r2SCAN+rVV10 predicts that CsRb2Ag2Cl7 (I4/mmm) has a colour parameter L* of 29, a CIELAB red-green coordinate a* of 25, a b* value of 29 and a CIELAB chroma of 38.
DFT (r2SCAN) predicts that orthorhombic NiP (No. 61) has a colour parameter L* of 77, a CIELAB red-green coordinate a* of 2, a b* value of 3 and a CIELAB chroma of 3.